DFT results

Q: What does r2SCAN meta-GGA give for InGaZnO4 (space group R3m) doped with 1.4×10²¹ cm⁻³ V on 11.1% of the Ga sites (crystal with Ga and Zn in separate layers, periodic array of neutral dopants, at the undoped r2SCAN lattice, site symmetry m, no spin-orbit coupling) (remark: not checked against measurements; another form is close in energy, and other methods may prefer it)?
A: The calculated centroid of the majority-spin V d-derived in-gap level, measured from the valence band maximum is 1.83 eV, the calculated onset of the majority-spin V d-derived gap states above the VBM is 1.81 eV, the calculated top of the majority-spin-channel V d defect band in the gap, referenced to the VBM is 1.85 eV, the occupancy of the majority-spin V d-like gap state is 96 % and the localization on V of the majority-spin V d level in the gap is 81 %.